With r2SCAN meta-GGA, we obtain for tetragonal Ca$_{2}$IrAgN (P4/mmm) a hyperbolic window width of 0.00 eV and a mean interband ε″ (800–2500 nm) of 15.

Calculations on orthorhombic Ca$_{3}$Mg$_{2}$In$_{9}$ (Immm) with r2SCAN meta-GGA yield a hyperbolic window width of 0.00 eV and a mean interband ε″ (800–2500 nm) of 37.

With r2SCAN meta-GGA, we obtain for monoclinic Ca$_{3}$NiGa$_{3}$ (C2/m) a hyperbolic window width of 0.00 eV and a mean interband ε″ (800–2500 nm) of 28.

With r2SCAN meta-GGA, we obtain for La2MgCu3Zn4 (P-4m2) a hyperbolic window width of 0.00 eV and a mean interband ε″ (800–2500 nm) of 40.

Calculations on tetragonal SrAu$_{4}$Ga$_{4}$ (P4$_{2}$/nmc) with r2SCAN meta-GGA yield a hyperbolic window width of 0.00 eV and a mean interband ε″ (800–2500 nm) of 51.

With r2SCAN meta-GGA, we obtain for tetragonal La$_{2}$MgPd$_{5}$ (I4mm) a hyperbolic window width of 0.00 eV and a mean interband ε″ (800–2500 nm) of 32.

Calculations on Y3Ni2Cu (P4/mmm) with r2SCAN meta-GGA yield a hyperbolic window width of 0.00 eV and a mean interband ε″ (800–2500 nm) of 20.

With r2SCAN meta-GGA, we obtain for tetragonal SrZn$_{4}$ (I4/mmm) a hyperbolic window width of 0.00 eV and a mean interband ε″ (800–2500 nm) of 30.

With r2SCAN meta-GGA, we obtain for hexagonal Ru$_{3}$Pt (P-6m2) a hyperbolic window width of 0.00 eV and a mean interband ε″ (800–2500 nm) of 81.

Calculations on tetragonal Ca$_{2}$IrCu$_{3}$Ga$_{4}$ (P-4m2) with r2SCAN meta-GGA yield a hyperbolic window width of 0.00 eV and a mean interband ε″ (800–2500 nm) of 46.

Calculations on monoclinic Ca$_{8}$PtIn$_{2}$ (C2/m) with r2SCAN meta-GGA yield a hyperbolic window width of 0.00 eV and a mean interband ε″ (800–2500 nm) of 30.

With r2SCAN+rVV10, we obtain for trigonal CaLa$_{2}$Te$_{3}$ (P-3m1) a hyperbolic window width of 0.42 eV and a mean interband ε″ (800–2500 nm) of 11.